According to HSE06 on r²SCAN geometries, an O atom (bonded to 1 In, 1 Ga and 2 Zn at 1.86 to 2.25 Å) in amorphous-phase InGaZnO4 (non-defective cell, melt-quench realization 1) (remark: such values missed their lab check; a learned potential made the glass) has an oxygen-17 quadrupolar coupling C_Q of 2.74 MHz.